First-principles data

We ran r²SCAN+rVV10 on O₄PbTa (C2, monoclinic) and found that its density is 9.09 g/cm^3, its ΔE vs. competing phases is 136 meV/atom and its energy of cohesion is 6.04 eV atom⁻¹.
We ran PBE on Sr2Bi (I4/mmm) and found that its density is 5.32 g/cm^3, its ΔE vs. competing phases is 23 meV/atom, its energy of cohesion is 2.69 eV atom⁻¹ and its DOS at the Fermi level is 0.34 per eV per atom. When it is measured, the density is 5.75 g/cm³ (La2Sb type, X-ray diffraction).
We ran r2SCAN on LaNi₂Sn₂ (I4/mmm, tetragonal) (no spin) and found that its density is 8.07 g/cm^3, its energy of cohesion is 4.49 eV atom⁻¹ and its DOS at the Fermi level is 0.593 per eV per atom.
We ran r2SCAN on B₂Cr (R3̄m, rhombohedral) (no spin) and found that its density is 5.26 g/cm^3, its energy of cohesion is 5.63 eV atom⁻¹ and its DOS at the Fermi level is 0.356 per eV per atom. Measurements on B2Cr (P6/mmm) find a density of 5.22 g/cm³ (pycnometry).
When BeCl₂ (I4̄3m, cubic) is calculated with r2SCAN, the density is 0.60 g/cm^3, the ΔE vs. competing phases is 25 meV/atom and the energy of cohesion is 3.76 eV atom⁻¹. In the lab, BeCl2 (orthorhombic, Ibam) shows a density of 1.899 g/cm³ (298 K). In the lab, BeCl2 (phase not stated) shows a cohesive energy of 1058.1 kJ/mol (298 K, standard enthalpy of atomisation).
When Ba₇S₂₁Ta₆ (C2/c, monoclinic) is calculated with r2SCAN, the density is 5.40 g/cm^3, the ΔE vs. competing phases is -3 meV/atom and the energy of cohesion is 5.41 eV atom⁻¹.
We ran r2SCAN on HfMgS₆Y₂ (P2₁/c, monoclinic) and found that its density is 4.51 g/cm^3, its ΔE vs. competing phases is 9 meV/atom and its energy of cohesion is 5.48 eV atom⁻¹.
We ran r2SCAN on Li2LaGe2 (I4/mmm) and found that its density is 4.81 g/cm^3, its energy of cohesion is 3.65 eV atom⁻¹ and its DOS at the Fermi level is 0.272 per eV per atom.